Simulation summary

At the r²SCAN+rVV10 level, Fm-3m NiSi2(110) on P63/mmc Mo2GaC(0001) shows a separation work of 4.34 J/m², a shortest interatomic distance across the interface of 2.48 Å and a work function difference (NiSi2 minus Mo2GaC) of -0.07 eV. According to HSE06, PdGe(001)/Ge(111) interface with As substituted for Ge (areal density 1.2 × 10¹⁴ cm⁻²) (remark: the reference site may not be converged; an idealized interface; the same calculation in r2SCAN failed its lab check) has an energy of segregation from the germanium interior to the interface of -1.01 eV, a dopant energy at the interface relative to that in bulk PdGe of -0.60 eV and a dopant energy difference (PdGe interior minus Ge interior) of -0.41 eV. According to r²SCAN+rVV10, a film of Sr2Ru3O10(100) on MoP(0001) has a separation work of 2.81 J/m², a shortest interatomic distance across the interface of 1.78 Å and a work function difference (Sr2Ru3O10 minus MoP) of -0.21 eV. According to r2SCAN, amorphous SiO2/predominantly crystalline HfO2 with an oxide layer of 50% barium and 50% lanthanum at 3.6×10¹⁴ cations/cm² (remark: a learned potential made the glass; this method failed its lab check) has a ΔV_T of -0.642 V, a thickness increase of 1.558 Å and a formation energy per cation from the crystalline oxide of -1.340 eV. At the r²SCAN+rVV10 level, a film of TiO2(112) [I4_1/amd] on SrMoO4(001) shows a separation work of 1.31 J/m², a shortest interatomic distance across the interface of 2.19 Å and an interfacial dipole of 1.43 eV. At the r²SCAN+rVV10 level, a film of LaRh2(110) on La2Zr2O7(110) (remark: this method failed a lab check: work of separation) shows a separation work of 1.31 J/m². At the r²SCAN+rVV10 level, a film of InGaN2(100) [wurtzite (11-20)] on NdB3O6(10-1) shows a separation work of 0.83 J/m², a shortest interatomic distance across the interface of 1.55 Å and an interfacial dipole of 0.20 eV. At the HSE06 level, As- or P-site O at the In0.5Ga0.5As-on-InP(001) interface (areal density 1.43 × 10¹⁴ cm⁻²) shows a dopant energy at the interface relative to that in bulk InP of -0.03 eV, a dopant energy at the interface relative to that in bulk In0.5Ga0.5As of -0.19 eV and an E(dopant in In0.5Ga0.5As) − E(dopant in InP) of 0.16 eV. According to r²SCAN+rVV10, a film of BaSnF6(01-12) on TiCoSb(110) has a separation work of 1.56 J/m², a shortest interatomic distance across the interface of 1.92 Å and an interfacial dipole of 0.25 eV. At the r²SCAN+rVV10 with HSE06 band edges level, Ru(0001) on BaSO4(100) (baryte structure) shows an electron injection barrier of 3.23 eV. According to r2SCAN, the crystalline TiC/ZrO2 interface (remark: a learned potential made the glass) has a work function of the separated electrode of 4.322 eV and a work of separation W_sep without relaxation of 1.879 J/m². According to r²SCAN+rVV10 with HSE06 band edges, a ZnTe(110)/PbTi3O7(100) heterostructure has a hole barrier from ZnTe into PbTi3O7 of 1.14 eV and an electron barrier from PbTi3O7 into ZnTe of -0.11 eV. At the r²SCAN+rVV10 level, P6/mmm LaGa2(0001) on R-3c Ga2O3(0001) shows a shortest interatomic distance across the interface of 2.55 Å and an interfacial dipole of 0.14 eV. At the r²SCAN with hybrid band edges level, a GaN channel with a LaScO3 dielectric (remark: a learned potential made the glass) shows a valence band discontinuity (barrier for holes) of 0.62 eV. According to r²SCAN+rVV10 with HSE06 band edges, Ti3Al(10-10)/TiO2(101) [I4_1/amd] (remark: this method failed a lab check: a barrier's change between two metals on one substrate) has an electron injection barrier of 0.09 eV and a hole injection barrier of 3.50 eV. At the r²SCAN+rVV10 level, a film of MgAl2O4(110) on bcc W(110) (remark: this method missed its lab check) shows a film's static dielectric constant along the surface normal of 7.92. At the a dielectric-dependent hybrid with spin–orbit coupling level, the K0.5Na0.5NbO3/BiAl0.5Ga0.5O3 heterojunction (substrate: BiAl0.5Ga0.5O3(001)) shows a hole barrier from K0.5Na0.5NbO3 into BiAl0.5Ga0.5O3 of -0.756 eV, a calculated bandgap of K0.5Na0.5NbO3 of 3.260 eV and a calculated bandgap of BiAl0.5Ga0.5O3 of 3.164 eV. According to r²SCAN+rVV10, a film of Nb2B3(010) on NbAs(101) has a separation work of 3.50 J/m², a shortest interatomic distance across the interface of 2.47 Å and a work function difference (Nb2B3 minus NbAs) of -0.38 eV. According to r²SCAN with HSE06 band edges, the AlSb(110)–HfGa3 interface (remark: this method failed its lab check) has an electron injection barrier of 1.00 eV and a hole injection barrier of 0.57 eV. According to r²SCAN+rVV10 with HSE06 band edges, 1T'-MoTe2(001)/ZnSnF6(01-12) (remark: this method failed a lab check: a barrier's change between two metals on one substrate) has an electron injection barrier of 0.18 eV and a hole injection barrier of 6.14 eV. At the r²SCAN+rVV10 level, R-3m PdCoO2(0001) on P63/mmc GaSe(0001) (remark: this method failed a lab check: work of separation) shows a separation work of 1.81 J/m². At the r2SCAN level, NbIr on AlN(0001) shows an interfacial energy of 2.15 J/m². According to r²SCAN+rVV10, a film of ZnSiAs2(100) on BaCu2O2(001) has a separation work of 1.05 J/m², a shortest interatomic distance across the interface of 1.86 Å and an interfacial dipole of 1.94 eV. According to r²SCAN+rVV10, a film of Sc2C(0001) on MgNb2O6(100) (remark: this method failed a lab check: work of separation) has a separation work of 3.93 J/m².